Computed values

Crystal & Symmetry & Case & Method & Remark & Result \\
\hline
Ag2 cluster on Ir(111) & - & energetically best arrangement flat on the substrate & r²SCAN+rVV10 & - & r$_{min}$(Ag-Ag) within the cluster 2.82 angstrom; shortest interatomic distance to Ir in the surface 2.73 angstrom; q$_B$(cluster) 0.37 e; Hirshfeld-partitioned net spin moment on the supported cluster 0.0 μB; adhesion energy from a single-point free-cluster reference at the supported geometry (positive if bound) 4.45 eV \\
PtAg$_3$ & Pm-3m, #221 & r2SCAN-relaxed structure & r²SCAN + Boltzmann transport with a constant mean free path & not checked against measurements & three-axis average of the transverse orbital MR at a field-mean free path product of 100 T nm 1.6 %; three-axis average of the transverse orbital MR at a field-mean free path product of 1000 T nm 23 %; ordinary (orbital) longitudinal magnetoresistance averaged over three axes at a field–mean-free-path product of 100 T nm 0.17 %; ordinary (orbital) longitudinal magnetoresistance averaged over three axes at a field–mean-free-path product of 1000 T nm 2.7 % \\
amorphous InGaZnO$_4$ with a low mass density of 5.53 g cm⁻³ & - & O atom (bonded to 3 In and 1 Zn; 2.51 Å from the defect) at interstitial H (charge -1; as H on metal; nearest metals In at 1.8 Å, In at 2.0 Å, In at 3.3 Å, Zn at 3.4 Å and Ga at 3.4 Å) & HSE06 on r²SCAN geometries & such values missed their lab check; a learned potential made the glass; usually not the lowest form at this charge & C_Q(¹⁷O) 3.69 MHz \\
aqueous cleavage of the Ge-O bond of Ge(GeH3)3-OH (a cluster model of germanium) by H2O2 (keeping its O-O bond) & - & 3 additional explicit water molecules, 1 M etchant, associative mechanism & PBE0-D3(BJ)/SMD//B3LYP-D4 & this method missed its lab check & Gibbs free energy of association of the separated reactants into the reactant complex at 25 °C 14.9 kJ/mol; G(TS1) − ΣG(isolated reactants) at 25 °C (Ge–O bond formation and 2 H transfers) 101.4 kJ/mol; ΔG(INT) vs. separated reactants (adduct, 25 °C) 98.5 kJ/mol; G(TS2) − ΣG(isolated reactants) for Ge–O bond breaking with 2 H transfers at 25 °C 99.4 kJ/mol; relative Gibbs energy of the post-reaction complex (25 °C, separated reactants as zero) 14.4 kJ/mol \\
reaction H2* → 2 H* on Si-terminated hexagonal MoSi2(10-11) & - & - & optB88-vdW//rev-vdW-DF2 & not checked against measurements & ΔE$_r$ (each adsorbed species calculated separately) -0.79 eV \\
OH-terminated amorphous SiO$_2$ (4.1 OH nm⁻²) & - & reaction O-H* + Si2Cl6 → O-Si(SiCl3)Cl2* + HCl at a full inhibitor layer of (dimethylamino)trimethylsilane (bound by SiMe3(NMe2) + H* → SiC3H9* + C2H7N; 2.8 per nm²), 1.45 nm² supercell, gas pressure 10 Pa & transition-state theory on rev-vdW-DF2//r²SCAN+rVV10 & not checked against measurements; one patch of a glass that a learned potential made; the slab has a lower form; with estimated vibrations & decadic logarithm of the rate coefficient in s⁻¹ for reaction out of the adsorbed state at 400 °C -7.6 \\
polar orthorhombic (Pca21) HfO2 & - & (111) film at +1% biaxial strain, single domain, axis 1 the long one and 3 along the polarization as counted from fluorite & r²SCAN+rVV10 & - & frozen-ion piezoelectric stress coefficient e33 0.62 C m⁻²; internal-strain part of the piezoelectric stress constant e33 -1.96 C m⁻²; C33 (clamped-ion) 445 GPa \\
an isolated pair of neutral S and Nb atoms & - & lowest electronic state found, classical scattering by the repulsive part of the potential, Nb striking S at rest, by laboratory energy & scalar-relativistic r²SCAN & not checked against measurements & nuclear stopping cross section at 390 eV 578 eV Å²; nuclear stopping cross section at 1169 eV 1060 eV Å²; nuclear stopping cross section at 3898 eV 1740 eV Å²; nuclear stopping cross section at 11694 eV 2510 eV Å² \\
RuCp2 adsorbed on chlorinated rutile TiO2(110), with 2.6 terminal Cl and 2.6 bridging Cl per nm² & - & molecular adsorption, coverage 0.87 nm⁻² & RPBE-D3//r²SCAN+rVV10 & not checked against measurements; the gap nearly closes, so it's sensitive to the cell and method; depends on the slab's thickness & adsorption energy, defined as E(adsorbate/surface) − E(surface) − E(free adsorbate) -0.83 eV \\
RuCl2(CO)3 adsorbed on Al-terminated RuAl(100) & - & - & optB88-vdW//rev-vdW-DF2 & the same calculation in rev-vdW-DF2 missed its lab check; some starts fell apart, so it may be short-lived & energy of adsorption (negative = exothermic) -4.62 eV; E$_f$ [Ru(s)/CH$_4$(g)/H$_2$O(g)/HCl(g)/H$_2$(g) references] 0.99 eV \\
N on O's site in amorphous Ga-Zn oxide (Ga:Zn = 1:1) & - & at an O site originally bonded to Ga at 1.83 Å, Ga at 1.88 Å, Zn at 1.99 Å, Fermi level at the conduction band minimum, against ½N2 and ½O2 & DFT-r2SCAN & a learned potential made the glass; not checked against measurements, and a related check on crystals missed; a single hole may be bound too weakly; one site in one model & E$_f$ (q = 0) 4.20 eV \\
Si-terminated fluorite NiSi2(111) / 4 atomic planes of bcc Ta(110) / Si-terminated fluorite NiSi2(111) junction & - & stacking sequence from the bottom, 5:8:5 surface-cell match, coherency strain at most 1.2%, relative azimuthal rotation of close-packed rows between neighbours 25° then 25°, untwinned leads of identical orientation & DFT-r2SCAN & this method missed its lab check; an idealized interface & W$_{adh}$ between Ta and the upper NiSi$_2$ slab 3.33 J/m2 \\
the gas-phase ion-pair formation e⁻ + GeMe2(NH2)2 → GeMe2(NH2)⁺ + NH2⁻ + e⁻ & - & - & PBE0-D3(BJ)//ωB97X-D3(BJ) & not checked against measurements & thermodynamic threshold energy at 0 K 9.00 eV \\
Ti$_3$AlC(001)/m-HfO$_2$(001)/Ti$_3$AlC(001) stack & - & O atom (bonded to 3 Hf at 2.05 to 2.19 Å and 1 La at 2.55 Å; bonded to the added La; 4.2 Å into the monoclinic HfO2(001) from the electrode's outer plane) at La on Hf's site (2.8 Å into the monoclinic HfO2(001) from the electrode's outer plane) in a stack & LAK ΔSCF on r²SCAN geometries & atoms' shifts narrowly missed their lab check; one small model of the interface; the stack's own moments are left out; the shift's zero is unsure by a few tenths of an eV & O 1s binding energy minus its mean over atoms 3 to 5.5 Å from the metal in monoclinic HfO$_2$(001) without the defect -0.12 eV \\
wurtzite-type AlN with yttrium substituted on 16.7% of the cation sites & - & (0001)-oriented film at -1% biaxial strain, single Al$_{40}$Y$_8$N$_{48}$ special quasirandom structure & DFT (LDA) & not checked against measurements & a-axis length 3.174 angstrom; c 5.074 angstrom \\
wurtzite aluminum nitride & - & potassium-for-aluminum substitution ($\mathrm{K_{Al}}$), global-minimum configuration found for each charge state & DFT-r2SCAN & the spin is unsure; not checked against measurements & lowest principal value of the force dipole tensor at defect charge q = 0 (positive when it dilates the crystal) 18.0 eV; median of the three elastic dipole tensor eigenvalues for the defect with charge 0 (positive when the crystal tends to expand) 21.7 eV; largest eigenvalue of the defect force-dipole tensor at charge 0 (positive when the defect expands the lattice) 21.9 eV \\
the gas-phase dissociative ionization e⁻ + WCl5(NHMe2) → WCl5⁺ + HNMe2 + 2 e⁻ & - & - & PBE0-D3(BJ)//ωB97X-D3(BJ) & not checked against measurements & thermodynamic threshold energy at 0 K 9.87 eV \\
H adatom layer on the (0001) face of ruthenium & - & surface cell area 1.02 nm² & optB88-vdW//rev-vdW-DF2 & - & average formation energy per adsorbed species at 15.7 per square nanometre, relative to H$_2$ in the gas phase -0.49 eV; average formation energy per adsorbed species at 17.7 per square nanometre, relative to H$_2$ in the gas phase -0.41 eV; average formation energy per adsorbed species at 21.6 per square nanometre, relative to H$_2$ in the gas phase -0.29 eV; average formation energy per adsorbed species at 23.6 per square nanometre, relative to H$_2$ in the gas phase -0.24 eV \\
cubic diamond (carbon) & - & substitutional zirconium dopant ($\mathrm{Zr_{C}}$), charge state 0, 1×10²⁰ defects per cm³ & HSE06 (partly with r²SCAN force constants) + T-matrix and Boltzmann transport & the same calculation in r2SCAN missed its lab check; from a small supercell, whose images affect the defect strongly & phonon thermal conductivity degradation (T = 300 K) 82 %; defect-induced thermal resistivity at room temperature 1.8 m K/kW \\
gaseous SnMe3(SMe)⁻ & - & doublet, anion of: (methanethiolato)trimethyltin & ωB97X-D3(BJ) & the ion is at best metastable & length of the shortest bond between central Sn and ligand C 2.179 angstrom; max. central atom-ligand distance d(Sn-C) 2.258 angstrom; Sn–S distance 2.678 angstrom; minimum bond angle θ(C–Sn–C) 96 °; θ$_{max}$(C–Sn–C) 102 °; min ∠C-Sn-S 91 ° \\
polar o-ZrO$_2$ with 6.25% of the cations replaced by Mg and 3.12% of the O sites left vacant as compensation & - & (001) thin film under 0% epitaxial strain, equal biaxial, one Zr$_{30}$Mg$_2$O$_{62}$ SQS supercell, single-domain, Cartesian 1 along the longest lattice vector of the polar cell, 3 along +P with fluorite as the zero of polarization & DFT-PBEsol & not checked against measurements & stress-form piezoelectric constant (e33) -0.38 C m⁻²; stress-form piezoelectric constant (e31) 1.03 C m⁻²; stress-form piezoelectric constant (e32) -1.31 C m⁻²; stress-form piezoelectric constant (e15) 0.13 C m⁻²; stress-form piezoelectric constant (e24) 1.08 C m⁻² \\
Hf$_{0.5}$Zr$_{0.5}$O$_2$:Mg (3.12 cat%) in the monoclinic P21/c phase with compensating V_O on 1.56% of sites & - & Zr$_{16}$Hf$_{15}$MgO$_{63}$ SQS supercell, one configuration, matched to the polar phase's (111) plane at -1% biaxial strain, own lowest-energy orientation & r²SCAN+rVV10 & the monoclinic phase is strongly distorted & mass density 7.712 g/cm³; effective frequency of the polar phonons 294 cm-1 \\
insertion reaction HfCl$_4$ + SiCl$_2$ → Hf(SiCl$_3$)Cl$_3$ in the gas phase & - & - & PW6B95-D3(BJ)//ωB97X-D3(BJ) & the same calculation in ωB97M-V missed its lab check on transition metals' reaction enthalpies; the bond is only partly broken in the product & enthalpy of reaction at 298 K -42.5 kJ/mol \\
ZrO$_2$ (Pca2₁) doped with Ce at 12.5% of the cation sublattice & - & (111) thin film under +2% epitaxial strain, equal biaxial, one Zr$_{28}$Ce$_4$O$_{64}$ SQS supercell, single-domain, Cartesian 1 along the longest lattice vector of the polar cell, 3 along +P with fluorite as the zero of polarization & r²SCAN+rVV10 & - & frozen-ion piezoelectric stress coefficient e33 0.62 C m⁻²; internal-strain part of the piezoelectric stress constant e33 -2.27 C m⁻²; C33 (clamped-ion) 397 GPa \\